First-principles data

formula & space group & case & method & remark & result \\
\hline
Sb6SSe4Te4 & - & two-dimensional (2D) nanosheet & LAK & doubtful & ionization potential 5.3 eV \\
Cs6FeCoO5 & Cm, #8 & - & PBE+U & - & formation enthalpy -1.4 eV/atom \\
Nb2Si3C5 & R3m, #160 & - & LDA & - & density of states N(E) averaged over approximately EF ± 0.2 eV 0.248 states/eV per atom \\
Ru6Ir & P-3m1, #164 & - & r2SCAN & - & density of states N(E) averaged over approximately EF ± 0.4 eV 0.812 states/eV per atom \\